First-principles data

With DFT (r2SCAN), we obtain for an In atom (bonded to 5 O; 3.03 Å from the defect) at interstitial H (charge -1; as H on metal; nearest metals Zn at 1.7 Å, Ga at 1.9 Å, In at 3.0 Å, In at 3.3 Å and Zn at 3.4 Å) in InGaZnO4 (amorphous) (remark: not checked against measurements; a learned potential made the glass; usually not the lowest form at this charge; without the cell's charged background, about 0.2 eV higher per unit of positive charge; with the core hole its sign may differ) an initial-state In 1s binding-energy shift (relative to its element's mean in the defect-free film) of 0.24 eV and an initial-state In 1s binding-energy shift (relative to the same atom without the defect) of -0.07 eV.